r2SCAN with half a core hole run on non-crystalline InGaZnO4, O atom (neighbours Zn at 1.92 Å (which has 4 O), In at 2.08 Å (5 O), In at 2.08 Å (5 O); 3.91 Å from the defect) at an O vacancy (charge 0; the missing O was bonded to 2 In and 2 Zn; nearest metals In at 1.4 Å, Zn at 1.8 Å, In at 2.4 Å, Zn at 2.8 Å and In at 3.8 Å) (remark: such values missed their lab check; a learned potential made the glass) finished: change in oxygen K-edge X-ray absorption onset energy from that of the same atom without the defect = -0.55 eV, O K-edge absorption centroid shift relative to the same atom without the defect = -0.38 eV